Calculated properties

mBEEF run on orthorhombic CrV in Cmmm, No. 65, (010) slab, 6.2 Å thin film finished: density of states within about 0.2 eV of the Fermi level = 1.162 states/eV per atom
optPBE-vdW run on tetragonal CoIr2Ru in P4/mmm, No. 123, (110) slab, 3.8 Å thin film (remark: doubtful) finished: net magnetic moment = 0.32 μB per atom